* Li3In3SiTe4Se4 [Pc, No. 7], (130) surface plane: r²SCAN+rVV10 (remark: may be polar) E_surf 0.46 J/m^2
* CuSc3O6 [Ia-3, No. 206]: r²SCAN bulk modulus B0 173 GPa
* MgPt3 [R-3m], (01-12) surface: r²SCAN (remark: perhaps lowered by a distortion) E_surf 1.19 J/m^2
* Ca5Si4B30 [Pmma]: r²SCAN bulk modulus B0 139 GPa
* Fe2Co3NiCuTe [R-3m, No. 166], (0001) surface plane, slab: large: learned potential, on a structure that it relaxed and DFT didn't MLIP adsorption energy of H (MLIP-relaxed structure, no DFT relaxation) 0.65 eV, E_ads of CO (MLIP energy and geometry, no DFT relaxation) -0.11 eV, H adsorption energy minus CO adsorption energy from a machine-learned potential (geometry optimised with that potential, not DFT) 0.76 eV
* NaYMnWO6 [P21]: HSE volume 11.9 Å³ per atom
* KCu32Ag6 [P-3m1]: r²SCAN weighted surface energy of the Wulff shape 0.61 J/m^2, largest {hkl} Wulff area fraction 67 %, flatness of the Wulff construction 3.89, elongation of the Wulff shape 1, 5 nm particle formation energy 0.152 eV/atom
* Rb2CuVTe4 [Fddd, No. 70]: r²SCAN+rVV10 crystallographic density Dx 4.77 g/cc, energy above the convex hull of competing phases 7 meV/atom, atomization energy per atom 3.30 eV/atom
* SrPdO3 [Cmcm, No. 63]: r²SCAN+rVV10 crystallographic density Dx 6.63 g/cc, energy above the convex hull of competing phases 20 meV/atom, atomization energy per atom 4.66 eV/atom
* Rb2Na [P6_3/mmc, No. 194]: r²SCAN+rVV10 E_exf 14.7 meV/Å², exfoliation energy E_exf (dispersion term omitted) 12.1 meV/Å²
* Ba3Sr4Ca2Mg6Cu6P12 [P-3]: HSE theoretical energy band gap 1.00 eV
* BaAg2O4 [I41/a], (211) surface: r²SCAN E_surf 1.09 J/m^2
* MnFeAs [F-43m, No. 216], elements: metals: r²SCAN lowest antisite pair formation energy 0.35 eV
* Ba3ZrIr2O9 [P6_3/mmc, No. 194]: r²SCAN crystallographic density Dx 8.19 g/cc, atomization energy per atom 5.89 eV/atom, DOS(EF) 0.053 per eV per atom
* ScHf2N [P-3m1, No. 164]: r²SCAN volume 17.0 Å³ per atom
* Sm4LuAg8In3 [Pm-3m]: r²SCAN E_f -0.35 eV/atom
* Heusler Pd2MnIn: r²SCAN E_f -0.56 eV/atom
* Sr5Ca3Nb8Si4O28 [P1]: r²SCAN E_f -3.02 eV/atom
* Ti2Si3Se [Cmcm, No. 63]: r²SCAN E_f -0.74 eV/atom
* CaCdO2 [P4/mmm, No. 123]: HSE volume 13.4 Å³ per atom
* ScAl6BC6 [R-3m, No. 166]: GW (G0W0@r²SCAN) theoretical energy band gap 1.56 eV
* Y2Ag2In [P4/mbm, No. 127]: r²SCAN E_f -0.44 eV/atom
* Cd4ZnSe5 [R3m, No. 160]: r²SCAN+rVV10 volume 27.2 Å³ per atom
* PbTa2S4 [Pmc2_1, No. 26], (100) surface plane, another cut: r²SCAN E_surf 0.34 J/m^2